DFT results

r2SCAN+rVV10 run on monoclinic C6H8CdI2N4 in C2/c, (201) facet, outermost layer H, subsurface H (out of NH), C, C, a half-occupied layer of I, C, N (out of NH), H and N, from the bulk band edges finished: electron affinity χ = 1.8 eV
DFT-r2SCAN run on brannerite-type CuV2O6 in C2/m, (110) facet, outermost layer O, subsurface O and V finished: outward shift δz of outer O atoms with respect to mid-slab = 0.13 angstrom
PBE0 run on ZrSiO4 in I41/amd, vacancy of O next to interstitial H finished: transition level ε(2-/1-) measured from the VBM = 5.96 eV, transition level ε(3-/2-) measured from the VBM = 6.56 eV
r2SCAN+U+rVV10 run on triclinic MnSb2F12 in P-1, (011) facet, outermost layer F, subsurface F and F finished: surface formation energy = 0.3 J m-2